Computed values

Calculations on orthorhombic CrVW₂O₈ (space group Cmmm, #65) with r2SCAN+U shifted to the HSE06 gap yield a computed blueshift of the absorption onset from the bandgap of 1.15 eV, an E_onset (direct absorption, α = 10/μm) of 2.40 eV, a direct absorption coefficient at 589 nm of 2.4 per μm and a maximum theoretical PV efficiency for a 0.5-micrometer-thick absorber (direct absorption only) of 11.5 %.